First-principles data

Compound; Space group; Case; Theory; Remark; Result
MnPd₇P₂ (101) surface; I4/mmm, tetragonal; top layer Pd, then P; r2SCAN meta-GGA; -; work function 4.77 eV
Cd₃BeTe₄; I4̄2m, tetragonal; self-localized electron; r²SCAN+rVV10; no self-trapped carrier was found; trapping energy 0.00 eV
cubic yttrium oxide; Ia3̄, cubic; Y-site Al adjacent to Y-site Ge; r2SCAN meta-GGA; "some electrons of Al_Y–Ge_Y(-3) may be the host's own; some electrons of Ge_Y(-3) may be the host's own"; binding energy (positive if they attract) (Al_Y(0) + Ge_Y(-3) → Al_Y–Ge_Y(-3)) 0.54 eV
Zn₂TeS; Cm, monoclinic; Te-on-Zn antisite, 2a position with (x, y, z) = (0.23, 0, 0.75); HSE06 hybrid DFT; -; "transition level above valence band (-1/-2) 1.65 eV; transition level below conduction band (-1/-2) 0.45 eV"
BaMg₃TiN₄; Cm, monoclinic; vacant Mg site, Wyckoff position 2a at (0.37, 0, 0.19), chemical potentials most favourable to the defect; r²SCAN with HSE06 band edges; further charges may be stable; formation energy with Fermi level in mid gap 3.44 eV
kesterite Cu₂BeSnSe₄ (110) surface; -; top layer a half-occupied layer of Se, then Se and CuSn; r2SCAN meta-GGA; -; work function 5.25 eV
Zr₃C₂N; P3̄m1, trigonal; -; r2SCAN meta-GGA; -; "nearest neighbours (Zr–C) 2.29 Å; nearest neighbours (Zr–N) 2.35 Å"
K6ZnBi5; Pmmn; (001) surface, ending in K over 2 Bi and 2 K; r²SCAN+rVV10; -; tensile surface stress averaged over directions 0.1 N/m
gamma-tantalum oxynitride; -; vacant O site, 4i site at (0.14, 0, 0.51), under the growth conditions most favorable for the defect; r²SCAN with HSE06 band edges; -; formation energy with Fermi level at valence band top (charge +2) -3.39 eV
Au₂MnAl (100) surface; Fm3̄m, cubic; top layer 2 Au, then MnAl and, on the other side, top layer MnAl, then 2 Au; r2SCAN meta-GGA; -; "mean surface energy 1.39 J/m²; mean tensile surface stress averaged over directions 2.0 N/m"
corundum alumina; -; migration of the Ni interstitial, neutral; CCSD(T) embedded in RPA+; this method missed its lab check; migration barrier (in all three dimensions) 1.63 eV
Ba₄Hf₃O₁₀; I4/mmm, tetragonal; O-site N, Wyck. 4c, x/a = 0, y/b = 0.5, z/c = 0; r²SCAN with HSE06 band edges; -; "transition level above valence band (+1/0) 1.49 eV; transition level below conduction band (+1/0) 3.70 eV; transition level above valence band (0/-1) 2.07 eV; transition level below conduction band (0/-1) 3.12 eV"